[BEEF-vdW, on RPBE's structures] cubic Laves phase ZrCo2(100): adsorption energy of H by BEEF-vdW = -0.68 eV, adsorption energy of S by BEEF-vdW = -3.12 eV, adsorption energy of H less that of S by BEEF-vdW = 2.44 eV
[BEEF-vdW, on RPBE's structures] ZrPd5Si(001) (space group P4/mmm, no. 123): adsorption energy of H by BEEF-vdW = -0.31 eV, adsorption energy of O by BEEF-vdW = -0.18 eV, adsorption energy of H less that of O by BEEF-vdW = -0.13 eV
[BEEF-vdW, on RPBE's structures] Zr3IrN(130) (space group Cmcm, no. 63): adsorption energy of H by BEEF-vdW = -0.98 eV
[BEEF-vdW, on RPBE's structures] ZrNbB2(001) (space group Amm2, no. 38): adsorption energy of H by BEEF-vdW = -0.81 eV, adsorption energy of OH by BEEF-vdW = -1.92 eV, adsorption energy of H less that of OH by BEEF-vdW = 1.11 eV
[BEEF-vdW, on RPBE's structures] PdTl2(110) (space group I4/mcm, no. 140), slab: large (remark: relaxed again to a volume 8% larger than its try's): adsorption energy of H by BEEF-vdW = -0.04 eV, adsorption energy of S by BEEF-vdW = -0.871 eV, adsorption energy of H less that of S by BEEF-vdW = 0.83 eV
[BEEF-vdW, on RPBE's structures] Ta7Ru6B8(12-31) (space group P6/m, no. 175): adsorption energy of H by BEEF-vdW = -0.84 eV
[BEEF-vdW, on RPBE's structures] Y4HfN5 (space group C2/m), (31-2) surface, slab: large: adsorption energy of H by BEEF-vdW = -0.10 eV
[BEEF-vdW, on RPBE's structures] HfPt8(301) (space group I4/mmm, no. 139): adsorption energy of H by BEEF-vdW = -0.31 eV, adsorption energy of S by BEEF-vdW = -1.74 eV, adsorption energy of H less that of S by BEEF-vdW = 1.43 eV
[BEEF-vdW, on RPBE's structures] TiMn2GaC2 (space group P63/mmc), (0001) surface: adsorption energy of H by BEEF-vdW = -0.57 eV, adsorption energy of N by BEEF-vdW = -0.03 eV, adsorption energy of H less that of N by BEEF-vdW = -0.54 eV
[BEEF-vdW, on RPBE's structures] Au2InGe(001) (space group Pmmn, no. 59): adsorption energy of H by BEEF-vdW = 0.48 eV, adsorption energy of CO by BEEF-vdW = -0.06 eV, adsorption energy of H less that of CO by BEEF-vdW = 0.54 eV
[BEEF-vdW, on RPBE's structures] TmPd5Si(112) (space group P4/mmm, no. 123): adsorption energy of H by BEEF-vdW = -0.61 eV, adsorption energy of S by BEEF-vdW = -1.65 eV, adsorption energy of H less that of S by BEEF-vdW = 1.04 eV
[BEEF-vdW, on RPBE's structures] TiW3 (space group Fm-3m), (110) surface: adsorption energy of H by BEEF-vdW = -0.81 eV
[BEEF-vdW, on RPBE's structures] NbPt8 (space group I4/mmm), (110) surface: adsorption energy of H by BEEF-vdW = -0.33 eV, adsorption energy of S by BEEF-vdW = -1.76 eV, adsorption energy of H less that of S by BEEF-vdW = 1.42 eV
[BEEF-vdW, on RPBE's structures] LiDy2Pd5(101) (space group I4/mmm, no. 139): adsorption energy of H by BEEF-vdW = -0.59 eV
[BEEF-vdW, on RPBE's structures] Ti6C3N2H(131) (space group C2/m, no. 12), slab: large: adsorption energy of H by BEEF-vdW = 0.05 eV
[BEEF-vdW, on RPBE's structures] NbNi4(121) (space group I4/m, no. 87), slab: large: adsorption energy of H by BEEF-vdW = -0.52 eV, adsorption energy of S by BEEF-vdW = -2.37 eV, adsorption energy of H less that of S by BEEF-vdW = 1.85 eV